When AgBGeS4 [#82] is calculated with MS0, the direction-averaged hole mass m_h (harmonic mean) is 2.053 mₑ.
When VPtS2Se2 [#6] (on the lattice of TaPtS2Se2) is calculated with r²SCAN+D3(BJ), the largest local magnetic moment (spin contribution) is 1.258 μ_B.
We ran DFT (LDA) on TaTiW2Si4C8 [#8] and found that its computed bandgap energy is 0.0 eV.
We ran N12 on C4H4TlI3N2 [#2] (at 2 GPa) and found that its computed bandgap energy is 1.5 eV.
When BeSb2 [P21/c] (at 5 GPa) is calculated with DFT-PBEsol, the mean atomic volume is 24 Å^3/atom.
We ran DFT-PBEsol on UAuC2 [#129] and found that its crystallographic density D_x is 13.44 g/cm3, its nearest-neighbor distance averaged over all atoms is 1.864 angstrom, its a-axis length is 3.591 angstrom, its unit-cell parameter c is 8.795 angstrom and its average nearest-neighbor distance at the 4-coordinate Au site is 2.539 angstrom.
When C8H7AsO2 [#4] is calculated with r²SCAN+D3(BJ), the E_f is -0.1 eV atom⁻¹.
When RuCo2NiAl2 [#156] is calculated with DFT-PBEsol, the elastic constant C44 is 83.35 GPa, the Poisson's ratio (Hill) is 0.300, the polycrystalline longitudinal elastic wave velocity v_l is 6.537 km s⁻¹, the transverse wave speed c_T in a polycrystalline solid is 3.491 km s⁻¹ and the Debye temperature from elastic constants is 512.0 K.
We ran PET-OMAD-S (machine-learned potential) on Al5SeS4 [Immm] and found that its G_Hill is 25.66 GPa, its VRH Young's modulus is 68.40 GPa, its Poisson's ratio (Hill) is 0.333, its polycrystalline longitudinal elastic wave velocity v_l is 5.561 km s⁻¹, its transverse wave speed c_T in a polycrystalline solid is 2.783 km s⁻¹ and its Debye temperature from elastic constants is 360.4 K.
When blue gold (AuIn2) (+1.5% biaxial strain in the (110) plane) is calculated with HISS+SOC, the computed bandgap energy is 0.0 eV. In the lab, unstrained AuIn2 (Fm-3m) shows a band gap of 0 eV (a metal, no gap).
When AgInMnTe2 [I-4m2] is calculated with DFT (LDA), the largest local magnetic moment (spin contribution) is 3.902 μ_B.
We ran DFT-r2SCAN on Y2Pt2Ga3 [#12] and found that its average nearest-neighbor distance at the 10-coordinate Pt site is 2.841 angstrom.